## PbSnSi2O8 in #10
PBEsol results
remark: without LO-TO splitting
highest zone-center phonon frequency: 856 cm⁻¹

## ZrNbV2Ge2 in P4mm
HSE06 results
bulk modulus: 182 GPa

## Cd2CaO3 in #164
N12-SX results
theoretical band gap: 2.29 eV

## Al2MgSe4 in #166
r²SCAN+D3(BJ) results
energy relative to the P-42m structure: 4.59 meV/atom

## Mo4S3SeTe4 in #156
rVV10 results
shear modulus (Hill average): 28.72 GPa
Young's modulus (Hill average): 71.01 GPa
elastic constant C11: 133.7 GPa
elastic constant C12: 8.52 GPa
elastic constant C13: 22.75 GPa
elastic constant C33: 54.61 GPa

## Cs2TeCl4IBr in #107
r²SCAN results
density: 3.767 g/cm³
mean distance to the nearest neighbour: 2.902 Å
lattice constant a: 7.863 Å
lattice constant c: 10.58 Å
mean distance from Br to its nearest neighbour: 2.740 Å
mean distance from I to its nearest neighbour: 2.922 Å

## VWTiC3 in #156
r²SCAN results
density: 9.007 g/cm³
mean distance to the nearest neighbour: 2.130 Å
lattice constant a: 3.022 Å
lattice constant c: 7.426 Å
mean distance from the V site to its 6 nearest neighbours: 2.106 Å

## Y4PbGe7 in Cm
MACE-MPA-0 (machine-learned potential) results
bulk modulus: 57 GPa

## LuNiSiN in P4/nmm
r²SCAN results
formation energy: -1.20 eV per atom

## NiNbTa2 in #123
vdW-DF3-opt1 results
volume: 15.9 Å³ per atom

## W3V2Ta2 in #166
SevenNet-0 (machine-learned potential) results
volume: 16.0 Å³ per atom

## IrAsO4 in I41md
vdW-DF-C09 results
density of states within about 0.4 eV of the Fermi level: 0.384 states/eV per atom
spin polarisation near the Fermi level: -4.57 %
largest spin moment on one atom: 0.103 μB

## MoTiC in #31
HSE12+SOC results
theoretical band gap: 0.00 eV

## BeTe in Fm-3m
HSE06 results
remark: doubtful: it includes the strain energy of another functional's geometry
formation energy: 0.09 eV per atom

## TaHfGe4 in #12
HSE06 results
density of states within about 0.2 eV of the Fermi level: 0.338 states/eV per atom

## PbPdBr6 in #166
r²SCAN results
remark: doubtful
mean electron effective mass: 0.23 electron masses

## CuCa2SrN in #123
PBEsol results
elastic constant C33: 87.53 GPa
elastic constant C44: 22.38 GPa
Drude plasma energy (mean over directions): 3.219 eV
Drude plasma energy (in the basal plane): 3.226 eV
Drude plasma energy (along c): 3.206 eV
resistivity times mean free path, ρλ (mean over directions): 21.66 10⁻¹⁶ Ω m²

## Co4Ca2Si2GeSb in #38
SevenNet-l3i5 (machine-learned potential) results
volume: 16.4 Å³ per atom

## Si2Ge3C in #44
PBEsol results
volume: 17.8 Å³ per atom

## NaMgN in #40
PET-MAD-S 1.6 (machine-learned potential) results
lowest optical phonon at the zone centre (negative if imaginary): -107.6 cm⁻¹

## AlGaAg2Se4 in #121
optPBE-vdW results
volume: 25.8 Å³ per atom

## PtFe5 in #65
rVV10 results
theoretical band gap: 0.00 eV

## In2SnO5 in Cmcm
vdW-DF3-opt1 results
theoretical smallest direct gap: 1.398 eV

## TaNbAu2 in P4/mmm
PET-OMat-S (machine-learned potential) results
bulk modulus: 181 GPa